Q: What does B2GP-PLYP-D3(BJ)//ωB97X-D3(BJ) give for the gas-phase dissociative ionization e⁻ + Ru(Me-amd)2(CO) → Ru(Me-amd)2 + CO⁺ + 2 e⁻ (Me-amd: N,N'-dimethylacetamidinato) (remark: not checked against measurements)?
A: The thermochemical threshold Eth(0 K) is 15.99 eV.

Task: estimate the ωB97M-V//ωB97X-D3(BJ) result for the reaction ReBr4(g) + e⁻ → ReBr3(g) + Br⁻(g) (remark: not checked against measurements).
Answer: thermochemical threshold Eth(0 K) -0.69 eV

Q: What does r2SCAN-D4//ωB97X-D3(BJ) give for the gas-phase dissociative ionization e⁻ + AsMe2(NHMe) → AsMe(NHMe) + CH3⁺ + 2 e⁻ (remark: not checked against measurements)?
A: The thermochemical threshold Eth(0 K) is 12.50 eV.

Task: estimate the r2SCAN-D4//ωB97X-D3(BJ) result for the reaction MoBr2(CO)2(g) + e⁻ → MoBr(CO)2(g) + Br⁻(g) (remark: not checked against measurements; a ground state's spin is unsure).
Answer: thermochemical threshold Eth(0 K) 0.33 eV

Task: estimate the r2SCAN-D4//ωB97X-D3(BJ) result for dissociative electron attachment to gas-phase SiHF yielding SiH⁻ + F (remark: not checked against measurements).
Answer: thermochemical threshold Eth(0 K) 4.59 eV

Q: What does r2SCAN-D4//ωB97X-D3(BJ) give for the gas-phase dissociative electron attachment e⁻ + IrCp(OH2) → Ir(OH2)⁻ (as loosely held pieces) + Cp (remark: not checked against measurements; a ground state's spin is unsure)?
A: The thermochemical threshold Eth(0 K) is 1.80 eV.

Task: estimate the ωB97M-V//ωB97X-D3(BJ) result for the gas-phase dissociative ionization e⁻ + (SiMeCl2)2 → CH3SiCl2SiCl2⁺ + CH3 + 2 e⁻ (parent molecule: 1,1,2,2-tetrachloro-1,2-dimethyldisilane) (remark: not checked against measurements).
Answer: thermochemical threshold Eth(0 K) 11.05 eV

Task: estimate the r2SCAN-D4//ωB97X-D3(BJ) result for the gas-phase dissociative ionization e⁻ + Fe(CO)3(NH3) → Fe(CO)3⁺ + NH3 + 2 e⁻ (remark: not checked against measurements).
Answer: thermochemical threshold Eth(0 K) 9.17 eV

Q: What does r2SCAN-D4//ωB97X-D3(BJ) give for the gas-phase dissociative electron attachment e⁻ + TaCl4(OtBu) → TaCl4 + OtBu⁻ (remark: not checked against measurements)?
A: The thermochemical threshold Eth(0 K) is 2.52 eV.

Task: estimate the CCSD(T)//ωB97X-D3(BJ) result for the gas-phase EI fragmentation SiF2Br + e⁻ → [SiFBr]⁺ + F + 2e⁻ (remark: not checked against measurements).
Answer: thermochemical threshold Eth(0 K) 14.47 eV

Task: estimate the ωB97M-V//ωB97X-D3(BJ) result for F⁺ fragment ion production via e⁻ + CFCl2I → CCl2I + F⁺ + 2e⁻ in the gas phase.
Answer: thermochemical threshold Eth(0 K) 21.88 eV

Task: estimate the ωB97M-V//ωB97X-D3(BJ) result for the gas-phase ion-pair formation e⁻ + hmds → (CH3)2SiNSi(CH3)3⁺ + CH3⁻ + e⁻ (parent molecule: bis(trimethylsilyl)aminyl radical) (remark: not checked against measurements).
Answer: thermochemical threshold Eth(0 K) 9.31 eV

Task: estimate the r2SCAN-D4//ωB97X-D3(BJ) result for the gas-phase EI fragmentation ZrCl(OH)3 + e⁻ → [Zr(OH)3]⁺ + Cl + 2e⁻ (remark: not checked against measurements).
Answer: thermochemical threshold Eth(0 K) 11.48 eV

Q: What does CCSD(T)//ωB97X-D3(BJ) give for the gas-phase dissociative ionization e⁻ + InMe2(NMe2) → InMe(NMe2) + CH3⁺ + 2 e⁻ (remark: not checked against measurements)?
A: The thermochemical threshold Eth(0 K) is 12.55 eV.

Task: estimate the PBE0-D3(BJ)//ωB97X-D3(BJ) result for the gas-phase dissociative ionization e⁻ + Ta(OEt) → Ta⁺ + OEt + 2 e⁻ (remark: not checked against measurements; an atom's spin-orbit lowering may be too small; a structure keeps a stray imaginary mode).
Answer: thermochemical threshold Eth(0 K) 11.65 eV

Q: What does B2GP-PLYP-D3(BJ)//ωB97X-D3(BJ) give for the gas-phase ion-pair formation e⁻ + BMe2 → BMe⁺ + CH3⁻ + e⁻ (remark: not checked against measurements)?
A: The thermochemical threshold Eth(0 K) is 11.88 eV.

Task: estimate the CCSD(T)//ωB97X-D3(BJ) result for the gas-phase ion-pair formation e⁻ + VO(NH2)2 → V(NH2)2⁺ + O⁻ + e⁻ (remark: not checked against measurements; some of this molecule's thresholds have a large triples correction).
Answer: thermochemical threshold Eth(0 K) 12.49 eV

Q: What does B2GP-PLYP-D3(BJ)//ωB97X-D3(BJ) give for the gas-phase dissociative ionization e⁻ + PHMe → PMe + H⁺ + 2 e⁻ (remark: not checked against measurements)?
A: The thermochemical threshold Eth(0 K) is 16.69 eV.

Task: estimate the CCSD(T)//ωB97X-D3(BJ) result for the gas-phase EI fragmentation AuCl(C2H4) + e⁻ → [Au(C2H4)]⁺ + Cl + 2e⁻ (remark: not checked against measurements).
Answer: thermochemical threshold Eth(0 K) 11.26 eV

Task: estimate the CCSD(T)//ωB97X-D3(BJ) result for the gas-phase ion-pair formation e⁻ + ReO2(NH2) → ReO2⁻ + NH2⁺ + e⁻ (remark: not checked against measurements; some of this molecule's thresholds have a large triples correction).
Answer: thermochemical threshold Eth(0 K) 13.33 eV

Task: estimate the ωB97M-V//ωB97X-D3(BJ) result for dissociative electron attachment to gas-phase GeBrI3 yielding GeBrI2⁻ + I (remark: not checked against measurements).
Answer: thermochemical threshold Eth(0 K) -1.60 eV

Q: What does PBE0-D3(BJ)//ωB97X-D3(BJ) give for the gas-phase dissociative electron attachment e⁻ + MoSF3 → MoF3⁻ + S (remark: not checked against measurements; a ground state's spin is unsure)?
A: The thermochemical threshold Eth(0 K) is 2.59 eV.

Q: What does r2SCAN-D4//ωB97X-D3(BJ) give for the gas-phase ion-pair formation e⁻ + B(OMe)2 → B(OMe)⁺ + OCH3⁻ + e⁻ (remark: not checked against measurements)?
A: The thermochemical threshold Eth(0 K) is 11.06 eV.

Q: What does r2SCAN-D4//ωB97X-D3(BJ) give for F⁺ fragment ion production via e⁻ + IrF(CO)2 → Ir(CO)2 + F⁺ + 2e⁻ in the gas phase (remark: not checked against measurements)?
A: The thermochemical threshold Eth(0 K) is 22.51 eV.

Task: estimate the B2GP-PLYP-D3(BJ)//ωB97X-D3(BJ) result for the gas-phase dissociative ionization e⁻ + MoCp(OMe)2 → Mo(OMe)2 + Cp⁺ + 2 e⁻ (remark: not checked against measurements; a ground state's spin is unsure).
Answer: thermochemical threshold Eth(0 K) 11.90 eV

Task: estimate the B2GP-PLYP-D3(BJ)//ωB97X-D3(BJ) result for the gas-phase dissociative ionization e⁻ + Hf(MeCp)2Me(OMe) → Hf(MeCp)2(OMe) + CH3⁺ + 2 e⁻ (remark: not checked against measurements).
Answer: thermochemical threshold Eth(0 K) 12.58 eV

Q: What does PBE0-D3(BJ)//ωB97X-D3(BJ) give for the gas-phase dissociative ionization e⁻ + SiEtCl2 → SiCl2 + C2H5⁺ + 2 e⁻ (remark: not checked against measurements)?
A: The thermochemical threshold Eth(0 K) is 10.16 eV.

Task: estimate the ωB97M-V//ωB97X-D3(BJ) result for the gas-phase dissociative electron attachment e⁻ + PtOCl → PtCl⁻ + O (remark: not checked against measurements; a ground state's spin is unsure; spin-contaminated).
Answer: thermochemical threshold Eth(0 K) 1.57 eV

Q: What does PBE0-D3(BJ)//ωB97X-D3(BJ) give for the gas-phase dissociative electron attachment e⁻ + GeMe3(vinyl) → GeMe3 + C2H3⁻ (remark: not checked against measurements)?
A: The thermochemical threshold Eth(0 K) is 3.14 eV.

Task: estimate the ωB97M-V//ωB97X-D3(BJ) result for the gas-phase dissociative ionization e⁻ + PCl2(OtBu) → PCl(OtBu) + Cl⁺ + 2 e⁻ (remark: not checked against measurements).
Answer: thermochemical threshold Eth(0 K) 16.51 eV

Task: estimate the r2SCAN-D4//ωB97X-D3(BJ) result for the reaction BCl2(NH2)(g) + e⁻ → BCl2⁺(g) + NH2(g) + 2e⁻ (remark: not checked against measurements).
Answer: thermochemical threshold Eth(0 K) 12.93 eV

Q: What does PBE0-D3(BJ)//ωB97X-D3(BJ) give for the reaction BCl2(NSi2H6)(g) + e⁻ → BCl(NSi2H6)(g) + Cl⁻(g) (remark: not checked against measurements)?
A: The thermochemical threshold Eth(0 K) is 1.53 eV.